Calculated properties

Formula & Symmetry & Theory & Result \\
\hline
Ir2HfCa & P4/mmm, no. 123 & r2SCAN meta-GGA & principal component of the electric field gradient at the iridium site 10.6 ×10²¹ V/m²; asymmetry parameter of the electric field gradient at Ir 0.00; Ir quadrupolar coupling magnitude 209 MHz; highest pure quadrupole resonance frequency of iridium 105 MHz \\
Ga2PtPdBa & I-4m2, no. 119 & r2SCAN meta-GGA & principal component of the electric field gradient at the platinum site 2.98 ×10²¹ V/m²; asymmetry parameter of the electric field gradient at Pt 0.00 \\
InIrLa2 & P4/mmm, no. 123 & r2SCAN meta-GGA & principal component of the electric field gradient at the iridium site 7.16 ×10²¹ V/m²; asymmetry parameter of the electric field gradient at Ir 0.00 \\
Al2AuTi5 & I4/mmm, no. 139 & r2SCAN meta-GGA & principal component of the electric field gradient at the gold site 4.10 ×10²¹ V/m²; asymmetry parameter of the electric field gradient at Au 0.00; Au quadrupolar coupling magnitude 54.3 MHz; highest pure quadrupole resonance frequency of gold 27.1 MHz \\